Formula & Case & Functional & Remark & Result \\
\hline
3-atom Zn nucleus on H-terminated Si(111) (1 H per top Si) & lowest total energy among the structures sampled, no cluster-surface reaction & rev-vdW-DF2 & the same calculation in r2SCAN+rVV10 missed its lab check & energy released per atom when isolated adatoms aggregate into the cluster (positive if exothermic) 0.09 eV; energy cost of splitting off one atom as an isolated adatom 0.23 eV; per-atom energy with the bulk metal as zero 0.91 eV; average binding energy per atom of the supported cluster, free-atom reference (positive = bound) 0.20 eV \\
copper cluster (n = 6) on a bare TiN(111) substrate with an titanium-terminated surface & lowest total energy among the structures sampled, no cluster-surface reaction & RPBE & the same calculation in r2SCAN+rVV10 missed its lab check; a larger cell may hold a lower, longer shape; the slab's magnetism may be an artefact & energy released per atom when isolated adatoms aggregate into the cluster (positive if exothermic) 0.17 eV; per-atom energy with the bulk metal as zero -0.23 eV; average binding energy per atom of the supported cluster, free-atom reference (positive = bound) 3.27 eV; dissociation energy into adsorbed 4-atom and 2-atom clusters 0.32 eV; dissociation energy into adsorbed 3-atom and 3-atom clusters 0.27 eV \\
5-atom Ta cluster on α-cristobalite SiO$_2$(101) with 4.9 F per 100 Å² & lowest total energy among the structures sampled, no cluster-surface reaction & DFT (PBEsol) & the same calculation in r2SCAN+rVV10 missed its lab check; rests on an intact structure that is metastable against reacting with the surface & energy released per atom when isolated adatoms aggregate into the cluster (positive if exothermic) 5.51 eV; energy cost of splitting off one atom as an isolated adatom 7.02 eV; per-atom energy with the bulk metal as zero 3.32 eV; average binding energy per atom of the supported cluster, free-atom reference (positive = bound) 5.61 eV; dissociation energy into adsorbed 3-atom and 2-atom clusters 7.19 eV \\